ordered Ge0.5Sn0.5PbC in I-4m2 by PBEsol -> average volume per atom 21.6 A^3/atom
Cs2NiBrCl5 in I4mm by HSE06 -> average volume per atom 31.8 A^3/atom
Mn3CoIn4 in P4/mmm by PET-OMat-S (machine-learned potential) -> average volume per atom 16.9 A^3/atom
Ba2SeH2 in I4/mmm, -1.6% uniaxial strain along [100] by PBEsol -> average volume per atom 22.9 A^3/atom
VZrCN in R3m by r²SCAN -> average volume per atom 10.7 A^3/atom
Ti2SnN in P63/mmc by PBEsol -> average volume per atom 14.2 A^3/atom
ordered RbTa0.5Nb0.5O3 in Imm2 by r²SCAN -> average volume per atom 13.5 A^3/atom
AgTlVF6 in F-43m, ε_biax = -3% in the (111) plane by PBEsol -> average volume per atom 16.7 A^3/atom